Calculated properties

Q: What does PBE give for monoclinic CrPdO2 (C2/m) (uniaxially strained by +3% along [010])?
A: The average volume per atom is 11.5 Å³/atom.